Simulation summary

[DFT (PBE)] rhombohedral Cu3TeS3Cl [R3m]: calculated direct gap Eg,dir = 0.938 eV
[DFT (PBEsol)] rhombohedral ordered Mg0.8Zn0.2O [R-3m]: directional harmonic mean hole mass ⟨1/mh*⟩⁻¹ = 1.257 m0
[SevenNet-0 (machine-learned potential)] trigonal ordered ZnS0.5Se0.5 [P3m1], biaxial ε∥ = -1%, (0001) plane: strain energy = 1.667 meV per atom, mean in-plane stress (negative in compression) = -1.227 GPa
[DFT (PBE)] trigonal ReW2O9 [P-3m1], under uniaxial strain of -3% in the [11-20] direction: DOS near EF (about ±0.4 eV) = 0.140 states/eV per atom, strain energy = 8.747 meV per atom, longitudinal stress in uniaxial tension (+) or compression (−) = -6.643 GPa
[DFT (PBE)] Hg2STe [P4/nmm], at 3 GPa: DOS near EF (about ±0.2 eV) = 0.463 states/eV per atom
[DFT-LDA] orthorhombic Ti2N2ClBr [Pmm2], biaxial ε∥ = -1.5%, (001) plane: strain energy = 6.335 meV per atom, mean in-plane stress (negative in compression) = -4.181 GPa
[PBEsol+D3] GaSe, sheet, +2.25% biaxial strain in its plane: E_vac − E_CBM = 4.12 eV
[DFT (PBEsol)] wurtzite AlN, biaxial ε∥ = +1.6%, (10-10) plane: length of lattice vector c = 5.063 angstrom, density = 3.183 g/cm3, mean NN distance = 1.898 angstrom, d_min(N–first shell) = 1.898 angstrom, distance from N to its farthest first-shell neighbor = 1.922 angstrom, perpendicular strain ε⊥ along the (10-10) normal = -0.994 % [expt.: unstrained AlN (hcp, P63mc): a = 3.11, c = 4.975 Å; unstrained AlN (wurtzite, P63mc): density 3.3 g/cm³ (298 K)]